Calculations on h-BN with rev-vdW-DF2 yield a conduction-band effective mass of 0.52 mₑ. With r²SCAN, we obtain for BSbO4 (space group I41/amd, #141) a conduction-band effective mass of 0.30 mₑ. With GFN1-xTB (tight binding), we obtain for ordered Hf0.25Ti0.75O2 (space group Cmmm, #65) (+3% (100) biaxial strain) a conduction-band effective mass of 1.61 mₑ. Calculations on LiBaTiBiO6 (space group F-43m, #216) (P = 12 GPa) with PBE yield a conduction-band effective mass of 0.36 mₑ. Calculations on MgTiO3 (space group C2/m, #12) with mBJ yield a conduction-band effective mass of 1.83 mₑ. With PBEsol+D3(BJ), we obtain for KInSe2 (space group I-42d) (-2% biaxial strain in the (001) plane) a conduction-band effective mass of 0.28 mₑ. Calculations on ordered YTa0.5Nb0.5O4 (space group C2, #5) (+1.5% uniaxial deformation along [001], cell otherwise fixed) with PBEsol yield a conduction-band effective mass of 3.31 mₑ. Calculations on KLaTi2O6 (space group Pmm2, #25) (+3.6% shear, axes [001] and [010]) with PBE yield a conduction-band effective mass of 0.59 mₑ. With r²SCAN, we obtain for ordered Ge0.4Si0.6 (space group C2/m, #12) (-2% (001) biaxial strain) a conduction-band effective mass of 0.26 mₑ. Calculations on HgZn4Se4Te (space group Imm2) (+1.2% biaxial strain in the (001) plane) with PBEsol+D3 yield a conduction-band effective mass of 0.07 mₑ. Calculations on ordered Sc0.25Ga0.25Al0.5N (space group P3m1, #156) with LDA yield a conduction-band effective mass of 0.94 mₑ. With r²SCAN, we obtain for TaNO (space group C2/m) a conduction-band effective mass of 1.19 mₑ. Calculations on ScBiO4 (space group I-4, #82) with PBEsol (remark: doubtful) yield a conduction-band effective mass of 2.86 mₑ. In experiments on Si3N4 (amorphous), the electron mass is 0.5 m_e (film, approximate value). With PBE, we obtain for α-Si3N4 ((0001)-plane biaxial strain: -3%, cell clamped out of plane) a conduction-band effective mass of 0.69 mₑ. With PBEsol, we obtain for tetragonal ZrOS (space group P4/nmm, #129) a conduction-band effective mass of 0.40 mₑ. Calculations on Janus SnSSe (space group P3m1, #156) with LDA yield a conduction-band effective mass of 0.30 mₑ. Calculations on ordered NaCl0.6Br0.4 (space group Immm, #71) with optB88-vdW yield a conduction-band effective mass of 0.36 mₑ. Calculations on Ni2SiO4 (space group Fd-3m, #227) with PBEsol yield a conduction-band effective mass of 0.95 mₑ. With LDA, we obtain for ordered GeSe0.75Te0.25 (space group P4mm, #99) a conduction-band effective mass of 0.20 mₑ. As measured, unstrained KI (NaCl structure, Fm-3m) has an electron mass of 0.398 m_e (band mass, not polaron mass). With PBEsol, we obtain for CsCl-type KI (+1.6% (110) biaxial strain) a conduction-band effective mass of 0.28 mₑ. Calculations on KAuSeO6 (space group P312, #149) with PBEsol+D3 (remark: doubtful) yield a conduction-band effective mass of 3.47 mₑ. With LDA, we obtain for Sn2S3Se (space group Cm) (at 1.5 GPa) (remark: doubtful) a conduction-band effective mass of 0.30 mₑ. Calculations on MgTeO4 (space group Cmcm) with PBEsol yield a conduction-band effective mass of 0.38 mₑ. With LDA, we obtain for CdI2-type MgI2 ((0001)-plane biaxial strain: +2%, cell clamped out of plane) a conduction-band effective mass of 0.44 mₑ.